Formula	Space group	System	Method	Remark	Result
gas-phase ion-pair dissociation e⁻ + HOCl → OH⁺ + Cl⁻ + e⁻	-	-	r²SCAN-D4//ωB97X-D3(BJ)	not checked against measurements	0 K thermochemical threshold energy 11.71 eV
diamond cubic Si	Fd-3m	interstitial Fe	HSE06 hybrid DFT	a lower state may be missing; this method missed its lab check on levels	ZPL energy for hole capture by the 0 charge state 0.70 eV; Franck-Condon shift d$_{FC}$ for capture of a hole by a center of charge 0 0.11 eV; average phonon energy for hole capture in charge state 0 40 meV; lower bound on the Huang–Rhys factor S for hole capture in charge state 0 2.6; classical NMP hole-capture barrier (initial charge state 0) 0.84 eV; luminescence peak if a centre of charge 0 captures a hole radiatively 0.60 eV
tetragonal P42/nmc Hf$_{0.5}$Zr$_{0.5}$O$_2$ co-doped with La on 6.25% of cation sites and F on 3.12% of anion sites	-	stress-free, Hf$_{15}$Zr$_{15}$La$_2$O$_{62}$F$_2$ SQS supercell, one configuration	r2SCAN meta-GGA	the same calculation in r2SCAN+rVV10 missed its lab check; the tetragonal cell is distorted, and is tetragonal only on average	average clamped static dielectric constant 43.9; lowest eigenvalue of the clamped static dielectric tensor 20.1; median principal value of the static relative permittivity tensor, constant strain 46.0; largest principal low-frequency dielectric constant, clamped (fixed strain) 65.5
monoclinic InGaZnO$_4$ (indium gallium zinc oxide)	No. 10	point defect Ag$_{Ga}$, ordered cations, ground-state configuration in each charge state	HSEsol	not checked against measurements	ε(0/-) − E$_v$ 1.62 eV; pressure coefficient of the energy separation from the VBM up to the (0/-1) level 12 meV/GPa; pressure coefficient of E$_C$ − ε(0/-1) 11 meV/GPa
amorphous HfO$_2$ with no terminating surface groups	-	tetrakis(dimethylamido)hafnium adsorbed, cell footprint 1.19 nm²	HSE06-D3(BJ)//r²SCAN+rVV10	not checked against measurements; one patch of a glass that a learned potential made; the adsorbed molecule has a nearly broken bond	adsorption energy for molecular (undissociated) adsorption, negative if favourable -4.06 eV
dissociative electron attachment to gas-phase RuH$_2$F yielding F⁻ and RuH$_2$	-	-	PBE0-D3(BJ)//ωB97X-D3(BJ)	not checked against measurements; a species has a lower, rearranged form	0 K thermochemical threshold energy 0.84 eV
clean Co(0001)	-	ordered monolayer of the sulfonic acid C4H10O3S (R-SO3H → RSO3* + ½ H2, R = butyl), 1-molecule cell, 3.81 molecules/nm²	BEEF-vdW on rev-vdW-DF2 geometries	this kind of calculation missed its lab check; such changes were mostly too negative	WF shift vs. uncoated substrate -0.36 eV
reaction MoO(acac)2* → Mo(acac)2* + O* on Mo(110)	-	acac: acetylacetonate	optB88-vdW//rev-vdW-DF2	this method puts whole depositions too far uphill	surface reaction energy ΔE, each adsorbate in its own cell -0.74 eV
Ti-doped polar orthorhombic HfO$_2$ (Pca2₁) with Ti on 6.25% of cation sites	-	(001) film, -1% biaxial strain, Hf$_{30}$Ti$_2$O$_{64}$ SQS cell, single domain, axis 1 = long axis, axis 3 ∥ P (fluorite reference)	r²SCAN+rVV10	not checked against measurements	piezoelectric stress constant e33 -1.14 C m⁻²; piezoelectric stress constant e31 -1.52 C m⁻²; piezoelectric stress constant e32 -1.62 C m⁻²; piezoelectric stress constant e15 -0.21 C m⁻²; piezoelectric stress constant e24 0.76 C m⁻²
a-InZnO (In:Zn = 5:1)	-	O atom (bonded to 4 In at 2.07 to 2.33 Å), defect-free, melt-quenched sample 2	r2SCAN meta-GGA	such values missed their lab check; a learned potential made the glass	¹⁷O quadrupole coupling constant (C_Q) 3.09 MHz; EFG tensor asymmetry 0.74
hydrogenated amorphous silicon, with 10% H (modelled as H12Si108)	-	one CH4 molecule, at one cell's bottleneck, in a ring of 9 Si atoms, centred 1.64 Å from the nearest atom of the undisturbed glass, closest contact H to H 1.96 Å	r²SCAN+rVV10	not checked against measurements; a learned potential made the glass; bonds of the glass change; a lower path may be missing	activation energy for permeation, from the gas phase to the top of the easiest path through the glass 5.93 eV; diffusion barrier (highest point on the lowest-barrier path through the glass, relative to the lowest-energy site) 5.88 eV; zero-point energy correction to the permeation barrier 0.09 eV
gas-phase reaction ZrCl3(NHiPr) → ZrCl3 + NHiPr	-	-	r²SCAN-D4//PBE0-D3(BJ)	not checked against measurements	BDE_298 387.2 kJ/mol
the reaction SiCl2I* → SiCl2* + I* on Si-terminated IrSi(011) (axes b < a < c)	-	-	rev-vdW-DF2	-	stretched Si-I bond length in the TS geometry (bond breaking) 2.91 Å; magnitude of the imaginary frequency at the transition state in the rigid-slab approximation 47 cm⁻¹; net QTAIM charge on the adsorbate in the transition state 0.04 e; zero-point energy contribution to the forward activation barrier -0.01 eV
Ir	Fm-3m	free-standing 0.77 nm thick (100) film, 4 atomic layers, with 6.7 F atoms/nm² adsorbed in an ordered layer on the top face, 300 K, current along [001]	PBEsol + non-self-consistent spin-orbit coupling on rescaled r²SCAN geometries	not checked against measurements	Sharvin conductance per unit width 13.5 G₀/nm; G$_{ballistic}$/A 1.37 ×10¹⁵ S/m²; per-area ballistic conductance ratio (G/A)/(G/A)_bulk 0.701; (σ/τ)/(σ/τ)_bulk at equal constant τ 0.365; ballistic conductance relative to the clean film along the same crystal direction 0.742
thermal CoAl ALD (substrate: Al/Co-terminated CoAl(110), pulse sequence: CoH(PF$_3$)$_4$, Al(N(CH$_3$)$_2$)3, H$_2$)	-	doses: 10 Pa for 2 s then 100 Pa for 10 s then 100 Pa for 10 s, with 5 s purges	a mean-field microkinetic model on rev-vdW-DF2 (worse than guessing on published processes)	this model missed its lab check; growth from the precursor alone may be false; the cycles deposit an excess of the co-reactant's metal, with solid AlP favoured; not yet steady	net GPC (Al, 400 °C) 2.1 atoms/nm²; net GPC (Co, 400 °C) 0.073 atoms/nm²
cubic NiSi$_2$ (nickel disilicide)	No. 225	unsupported (111) film with a thickness of 1.24 nm, made, 12-atomic-layer slab, Si-terminated on both sides, unrelaxed spacing of 0.78 Å to the subsurface Ni layer, ordered H adlayer (8 atoms/nm²) on the top surface, T = 300 K, transport along [10-1], projected onto atomic spheres	r2SCAN meta-GGA	-	proportion of the total ballistic conductance G$_{bal}$ in atomic plane 6 from the top (a plane of silicon) 3.1 %; proportion of the total ballistic conductance G$_{bal}$ in atomic plane 7 from the top (a plane of silicon) 5.1 %; proportion of the total ballistic conductance G$_{bal}$ in atomic plane 8 from the top (a plane of nickel) 13.7 %; proportion of the total ballistic conductance G$_{bal}$ in atomic plane 9 from the top (a plane of silicon) 4.1 %; proportion of the total ballistic conductance G$_{bal}$ in atomic plane 10 from the top (a plane of silicon) 3.2 %; proportion of the total ballistic conductance G$_{bal}$ in atomic plane 11 from the top (a plane of nickel) 20.3 %
gas-phase ion-pair dissociation e⁻ + RuCl(OH) → Ru(OH)⁺ + Cl⁻ + e⁻	-	-	ωB97M-V//ωB97X-D3(BJ)	not checked against measurements	0 K thermochemical threshold energy 8.22 eV
amorphous SiO2 with 4.1 OH per nm²	-	reaction [C11H19O2]* + HfCp(NMe2)3 → NMe2* + [C11H19O2]Hf(C5H5)(NMe2)2 (HfCp(NMe2)3 = (cyclopentadienyl)tris(dimethylamido)hafnium) at a full inhibitor layer of 2,2,6,6-tetramethyl-3,5-heptanedione (enol) (bound by Hthd + OH* → C11H19O2* + H2O; 1.4 per nm²), 1.45 nm² cell	optB88-vdW//r²SCAN+rVV10	not checked against measurements; from a constrained structure, not a true saddle; one patch of a glass that a learned potential made; the reference layer relaxed to a lower form; the slab has a lower form	TS energy relative to separated reactants 3.00 eV; ΔE‡ (from the adsorbed state) 4.21 eV
orthorhombic Si$_2$N$_2$O (disilicon dinitride oxide)	No. 36	C$_{N}$-H$_{i}$, charge -1, spin 1/2, about C1 symmetry, nucleus: C with 1 H at 1.76 Å and 3 Si at 1.77 to 1.78 Å, part of the defect, 1.76 Å from the atom with the most spin	DD-PBE0 on HSE06 geometries	this charge is never the stable one	isotropic HFCC for ¹³C 60.4 MHz; ¹³C anisotropic hyperfine parameter b (A∥ = a + 2b) 33.0 MHz; integrated spin magnetization in the atom's Voronoi volume 0.360 electrons
pair of neutral Ar and Te atoms in vacuum	-	ΔE = E$_{pair}$ − ΣE_atom, lowest electronic state identified	scalar-relativistic CCSD(T)	not checked against measurements	interatomic potential at 2.6 Å 0.990 eV; interatomic potential at 2.8 Å 0.512 eV; interatomic potential at 3 Å 0.252 eV; interatomic potential at 3.25 Å 0.090 eV; interatomic potential at 3.5 Å 0.020 eV
the gas-phase dissociation MoOCl(OMe) → MoO(OMe) + Cl	-	-	PBE0-D3(BJ)//ωB97X-D3(BJ)	not checked against measurements	bond cleavage energy at 0 K 4.29 eV
pseudomorphic Fe on fcc Co(110)	-	-	r²SCAN+rVV10	-	misfit strain ε$_m$, fcc (110) reference at equal volume per atom (tensile positive) -2.6 %
SiHOCH(CH$_2$N(CH$_3$)$_2$)(CH$_3$)* → SiH* + dmap* on the Ni/Si-terminated NiSi(111) surface	-	dmap: 1-dimethylamino-2-propoxide	harmonic transition-state theory on RPBE//rev-vdW-DF2	the surface itself rearranges; the saddle has no imaginary mode on a rigid slab; the barrier may be too low, as DFT didn't follow the whole path	log10 k$_{fwd}$ (s⁻¹) at 200 °C 12.3; log10 k$_{fwd}$ (s⁻¹) at 300 °C 12.4; log10 k$_{fwd}$ (s⁻¹) at 400 °C 12.4
gas-phase ion-pair formation e⁻ + InH(NMe2) → InH⁺ + NMe2⁻ + e⁻	-	-	CCSD(T)//ωB97X-D3(BJ)	not checked against measurements	0 K thermochemical threshold energy 8.63 eV